First-principles data

## W2Fe21C6 (Fm-3m, No. 225)
r²SCAN results
cell volume per atom: 10.0 Å3/atom

## BiCuOTe (P4/nmm, No. 129)
r²SCAN results
cell volume per atom: 19.5 Å3/atom

## Ti2InN MAX phase
r2SCAN+rVV10 results
cell volume per atom: 14.2 Å3/atom

## XA-type Fe2NiAl
r²SCAN results
cell volume per atom: 11.6 Å3/atom